Q: What does SevenNet-l3i5 (machine-learned potential) give for ZrTa3Si8 in No. 38 (remark: without LO-TO splitting)?
A: The top zone-centre optical mode is 384 1/cm.

Q: What does r2SCAN meta-GGA give for GeSi2N4 in No. 122 (remark: without LO-TO splitting)?
A: The top zone-centre optical mode is 943 1/cm.